Formula	System	Theory	Remark	Number of contacts from film O to electrode Mo, normalized by interface area [per nm²]	Minimum d(O–Mo) across the interface (film O, electrode Mo) [Å]	Average O(film)–Mo(electrode) contact distance [Å]	Number of contacts from film Sc to electrode Mo, normalized by interface area [per nm²]	Minimum d(Sc–Mo) across the interface (film Sc, electrode Mo) [Å]	Average Sc(film)–Mo(electrode) contact distance [Å]
Mo/o-Hf0.5Zr0.5O2/Mo stack in short circuit ((001)-oriented Pca2_1 film, (110)-oriented metal)	8 cation planes thick, ordered alloy, bcc Mo strained to fit the film, abrupt single-domain model, polarization counted from cubic fluorite, with Sc in place of all the outermost cations and 1/2 O removed for each outermost cation at its top interface, polarized toward the top interface, at the interface that the polarization points toward	r²SCAN+rVV10	not checked against measurements; the film became distorted at an interface; the film reconstructed here	10.1	2.11	2.18	27.8	2.79	3.33